Simulation summary

[rev-vdW-DF2//r2SCAN+rVV10] α-cristobalite SiO2(101) with 4.9 single silanols per nm², etch step (*O)SiF2(CH3) + HCl(g) → *OH + SiClF2(CH3)(g) (HCl breaking the last Si-O back bond), 1.63 nm² cell (remark: not checked against measurements): ΔE_ads prior to reaction (< 0 when bound) = -0.33 eV, reaction energy from separated reactants to separated products = 0.42 eV, reaction energy from separated reactants to adsorbed products = 0.10 eV, desorption energy of the gas-phase product = 0.32 eV